hexagonal LiZrSe$_2$ [P6$_3$/mmc, hexagonal] was studied in r²SCAN, where its ΔE$_f$ equals -1.57 eV per atom.

Within r²SCAN+U, orthorhombic MgCrRhO$_4$ [Imma, orthorhombic] is found to have a max. atomic moment of 2.45 μ_B, a J$_s$ of 0.00 T and an energy advantage of parallel spin alignment over the best alternative arrangement of -10 meV per magnetic atom.

Within r²SCAN+U, rhombohedral KFe$_3$Ti$_3$NbO$_{12}$ [R3, rhombohedral] is found to have a ρ of 4.89 g cm⁻³ and a decomposition energy (negative if stable) of 54 meV per atom.

Within r²SCAN+rVV10, orthorhombic Fe$_2$RuTe$_3$Se$_3$ [P2$_1$2$_1$2$_1$, orthorhombic] is found to have a bulk modulus of 119 GPa.

cubic Ta$_4$Rh$_2$C [Fd-3m, cubic] was studied in r²SCAN, quasi-harmonic to first order, where its r²SCAN orientation-averaged coefficient of linear thermal expansion at 300 K equals 6.8 ×10⁻⁶ K⁻¹, its mean linear CTE (300–1000 K, r2SCAN) equals 7.3 ×10⁻⁶ K⁻¹, its average Grüneisen parameter at 300 K (r2SCAN) equals 2.12 and its r2SCAN thermal pressure coefficient at 300 K equals 5.39 MPa/K.

Within r²SCAN, cubic CsWO$_3$ [Pm-3m, cubic] is found to have a spectral width of the transparent region above the lowest plasmon frequency of 1.10 eV, a width of the photon-energy range with indefinite permittivity of 0.00 eV, a CIELAB chroma C*$_{ab}$ of 73, a lightness in CIE L*a*b* colour space of 45, an a* (CIE 1976 L*a*b*) of 72 and a CIE 1976 colour parameter b* of 14.

triclinic Ba$_3$SrGa$_3$Al$_3$O$_{12}$Te [P1, triclinic] was studied in HSE06, where its computed minimum direct band gap equals 3.29 eV and its computed band-gap energy (incl. SOC) equals 3.10 eV.

triclinic MgTiV$_2$O$_8$ [P-1, triclinic] was studied in r²SCAN+U, where its magnetization M equals 0.00 μB/atom.

Within r²SCAN, the (111) surface of β-Y2Si2O7 [C2/m] is found to have a surface energy per unit area of 1.34 J m-2.

Within r²SCANh, of the electrons alone, at long wavelengths, monoclinic CdGaAlSiAs$_4$ [Pc, monoclinic] is found to have a birefringence of 0.065 and a real part of the refractive index of 3.099.

Within Boltzmann equation in r²SCAN, cubic Ba$_2$Ge [Fm-3m, cubic] (temperature: 300) is found to have a r²SCAN-calculated mean κ$_{ph}$ at 300 K of 2.24 W/mK, a lowest principal lattice thermal conductivity at 300 K from the phonon Boltzmann equation with r2SCAN force constants of 2.24 W/mK, a highest-to-lowest directional ratio of lattice thermal conductivity κ$_l$ at 300 K obtained by solving the BTE with r2SCAN force constants of 1.00, an average phonon linewidth-to-frequency ratio at 300 K from the Boltzmann transport equation with r2SCAN of 4.29 % and a proportion of κ$_L$ due to wave-like phonon tunnelling at 300 K (Boltzmann equation, r2SCAN) of 4.14 %.

Within Boltzmann equation in PET-MAD, on a structure that the potential relaxed and DFT didn't, trigonal CaZn$_2$N$_2$ [P-3m1, trigonal] (temperature: 300) is found to have a ratio of coherences' conductivity κ$_C$ to total lattice thermal conductivity at 300 K (Boltzmann equation, machine-learned force field) of 2.43 %, a MLIP-BTE ratio of four-phonon to total scattering for heat-conducting modes at T = 300 K of 6.3 %, a phonon mean free path at 50% cumulative lattice thermal conductivity at 300 K (BTE, machine-learning potential) of 33.8 nm, an a-axis lattice thermal conductivity at 300 K (BTE, machine-learned potential) of 10.59 W/mK, a lattice thermal conductivity along the b axis at 300 K from the Boltzmann transport equation with a machine-learning potential of 10.59 W/mK and a lattice thermal conductivity κ$_L$ in the c direction at 300 K from the phonon BTE with a machine learning interatomic potential of 8.59 W/mK.

Within r²SCAN+U, rhombohedral Na$_9$Li$_3$Fe$_6$(PO$_4$)$_8$ [R3, rhombohedral] is found to have a bulk modulus of 34 GPa.

rhombohedral GaAl$_3$As$_4$ [R3m, rhombohedral] was studied in r²SCAN, where its a-axis lattice thermal conductivity at 300 K (r2SCAN, phonon BTE) equals 53.23 W/mK, its κ$_L$ along b at 300 K (r2SCAN, phonon BTE) equals 53.23 W/mK, its lattice thermal conductivity along the c axis at 300 K (BTE, r2SCAN) equals 34.23 W/mK, its r2SCAN BTE mean free path Λ$_{50}$ at 50% thermal conductivity accumulation at 300 K equals 198.9 nm, its isotropic average of the lattice thermal conductivity tensor at 300 K without isotopic disorder (phonon Boltzmann equation, r2SCAN meta-GGA) equals 47.39 W/mK and its relative weight of four-phonon processes in the scattering of heat-conducting phonons at 300 K (r2SCAN Boltzmann transport) equals 13.0 %.

Within r²SCAN, TlPb2InSe4 [C2/m] is found to have a bulk modulus of 32 GPa.

Within r²SCAN, Sc2FeCu [Fm-3m] is found to have a shear modulus G of 35 GPa and a Young's modulus E of 93 GPa.